DFT results

## bromine-modified β-Si$_3$N$_4$(10-10), obtained from the clean surface by replacing 4.5 N/nm² with 3 Br apiece, 1.32 nm² surface cell
HSE06//r2SCAN+rVV10 results
remark: a rebuilt layer, which a real surface needn't reach
E$_{vac}$(modified) − E$_{vac}$(unmodified), each relative to the potential deep in the slab: -0.07 eV